{"formula": "ordered Mg₀.₅Cd₀.₅S", "sg": "P4/mmm", "case": "iodine substituting for sulfur (next to 2 Cd and 4 Mg), site fraction 1/16", "xc": "WC", "remark": "doubtful: it includes the strain energy of another functional's geometry", "substitution energy E_sub [eV]": 1.3}